DFT results

According to HSE06 on r2SCAN geometries, SrF₂ (space group Fm3̄m) (CaF2-type, under pure shear stress on (111) along [112̄]) (remark: past the first instability in r2SCAN; on a coarse k-mesh that may miss the band edges) has an energy gap E_g at the strain of maximum r2SCAN stress of 7.52 eV.